Within vdW-DF-cx, InGe (P63/mmc) (remark: doubtful: it includes the strain energy of another functional's geometry) is found to have an energy of formation of 0.22 eV/atom.
Within r2SCAN+D3(BJ)+SOC, Sn$_3$S$_2$Se$_4$ (P-3m1) (remark: doubtful: it includes the strain energy of another functional's geometry) is found to have an energy of formation of -0.47 eV/atom.
Within MACE-MPA-0 (machine-learned potential), InBa$_2$SbO$_6$ (R-3) is found to have an energy of formation of -2.28 eV/atom.
In experiments on VC (Fm-3m), the formation enthalpy is -102.6 kJ/mol, or -0.5317 eV/atom (298 K). Within PBE, VC (P-6m2) (remark: doubtful) is found to have an energy of formation of -0.16 eV/atom.
Pb$_3$SeTe$_2$ (P-6m2) was studied in rev-vdW-DF2, where its energy of formation equals -0.47 eV/atom.
Experiment gives SrHfO3 (Pnma) a formation enthalpy of -426.26 kcal/mol (298 K). tetragonal strontium hafnium oxide (I4/mcm) was studied in r2SCAN+rVV10 (remark: doubtful: it includes the strain energy of another functional's geometry), where its energy of formation equals -3.80 eV/atom.
Within LDA, Mo$_3$NbS$_8$ (P-6m2) is found to have an energy of formation of -1.12 eV/atom.
Within optB88-vdW, AlGa$_2$InSb$_4$ (Pmm2) (remark: doubtful: it includes the strain energy of another functional's geometry) is found to have an energy of formation of -0.14 eV/atom.
Within MS2, CuAg$_2$Co (Pmm2) (remark: doubtful: it includes the strain energy of another functional's geometry) is found to have an energy of formation of 0.24 eV/atom.
When BN (hexagonal, P63/mmc) is measured, the formation enthalpy is -254.4 kJ/mol (298 K). BN (boron nitride) (P6$_3$/mmc) (starting model isostructural with NiAs) was studied in MACE-MPA-0 (machine-learned potential) (remark: doubtful: it includes the strain energy of another functional's geometry), where its energy of formation equals 0.37 eV/atom.
Ga3ScO6 (R-3) (R-3 order with 29% unlike pairs) was studied in r2SCAN+D3(BJ), where its energy of formation equals -2.53 eV/atom.
ReNbS$_2$Te$_2$ (Pm) was studied in PBE+D3(BJ), where its energy of formation equals -0.50 eV/atom.